Simulation summary

1. AgBiOBr2 (P2_1/m): DFT-PBEsol formation enthalpy -0.81 eV atom⁻¹
2. 1T-VTe2 (P-3m1): DFT-PBEsol formation enthalpy -0.31 eV atom⁻¹